Calculated properties

## reaction SiH2FCl(g) + e⁻ → SiHFCl⁺(g) + H⁻(g) + e⁻
B2GP-PLYP-D3(BJ)//ωB97X-D3(BJ) results
remark: not checked against measurements
0 K thermochemical limit for the reaction: 11.40 eV

## free-standing rutile (P42/mnm) TiO2(110) slab with 4 cation layers, 2×1 cell, with 1 H2O taken up on each face per 38 Å² cell
PBEsol on r2SCAN+rVV10 geometries results
remark: not checked against measurements; sensitive to the arrangement of H
size of the vacuum-level shift from one face to the other: 0.01 eV

## elementary step HCHO* + * → CH2* + O* on Rh(211)
RPBE//rev-vdW-DF2 results
remark: not checked against measurements
reaction energy for separately adsorbed reactants and products: -0.28 eV

## beta-moly disilicide, selenium substituting for silicon
HSE06 results
minimum Se–Mo interatomic distance in charge state +2: 2.54 Å
Δr(Se) from the lattice site, q = +2: 0.02 Å
minimum Se–Mo interatomic distance in charge state 0: 2.57 Å
Δr(Se) from the lattice site, q = 0: 0.04 Å

## monoclinic (P21/c) Hf0.5Zr0.5O2 with Si on 6.25% of the cation sites, clamped to the polar phase's (111) plane at +1% biaxial strain, in its own lowest orientation, one quasi-random Hf15Zr15Si2O64 cell
r2SCAN+rVV10 results
remark: the monoclinic phase is strongly distorted
effective coordination number of O: 2.9
average bond length of O: 2.074 Å

## a single Ir adatom at an A step (with a square microfacet) of Co(0001)
transition-state theory on RPBE results
remark: the same calculation in r2SCAN+rVV10 missed its lab check on barriers
hopping rate per path for step descent at 25 °C: 5.8e-05 s⁻¹
hopping rate per path for step descent at 100 °C: 0.12 s⁻¹
hopping rate per path for step descent at 250 °C: 760 s⁻¹
hopping rate per path for step descent at 400 °C: 95000 s⁻¹

## amorphous SiBCN network in which 8% of the atoms are hydrogen (simulation cell Si28B24N54C8H10), reaction Si-N + HF → Si-F + H-N of one molecule with one Si-N bond, at one 1.86 Å bond picked for a low transition state, with the attacked Si bonded to 3 N and 1 C, and the leaving N to 3 Si at angles of 107° and 119° to the bond
PBE0-D3(BJ) on r2SCAN+rVV10 geometries results
remark: barely checked against measurements; the glass is a bond-switching model; this glass's gap and easiest reactions may be those of defects; probably about 0.2 eV too low, to judge by coupled cluster on molecules; the attacked bond doesn't fully break
transition-state energy relative to the gas-phase molecule and pristine glass: -0.61 eV
barrier height from the molecule's lowest-energy configuration adjacent to the bond: 0.21 eV

## c-[CH2CHCHCH2CHCHCHCH]* + O* → c-[CH2CHCHCHCHCHCHCH]* + OH* on Cu(111)
optB88-vdW//rev-vdW-DF2 results
remark: not checked against measurements
reaction energy for separately adsorbed reactants and products: -0.70 eV